First-principles data

monoclinic ZrO2 (P21/c), Ge on Zr's site next to Ge on Zr's site, charge -1, spin 1/2, about C1 symmetry, nucleus: Zr with 7 O at 2.05 to 2.27 Å, 3.64 Å from the atom with the most spin / DD-PBE0 on HSE06 geometries (remark: this charge is never the stable one; the isotropic part lacks core polarization) / ⁹¹Zr anisotropic hyperfine coupling constant b (A∥ = a + 2b) -1.23 MHz
HZO (Pc, #7), Ta atom occupying a Hf lattice site paired with an O interstitial, polar orthorhombic phase, Hf and Zr in alternate (001) planes, charge -2, spin 1/2, about C1 symmetry, nucleus: Zr with 7 O at 2.03 to 2.30 Å, 3.42 Å from the atom with the most spin / r2SCAN on HSE06 geometries (remark: hardly checked against measurements for such a metal; the isotropic part lacks core polarization; in a test radical the isotropic part was over 25% off the all-electron value) / ⁹¹Zr anisotropic hyperfine coupling constant b (A∥ = a + 2b) 0.40 MHz